Calculated properties

Q: What does r2SCAN give for LaPd₄Au₂ (I4/mmm)?
A: The mass density is 12.45 g/cm³, the formation energy with respect to competing phases is 20 meV atom⁻¹, the cohesive energy is 4.44 eV atom⁻¹ and the DOS(E_F) is 0.37 per eV per atom.

Task: estimate the r2SCAN result for MnRu₄Ga₃ (I4/mmm).
Answer: G-modulus 115 GPa and E-modulus 296 GPa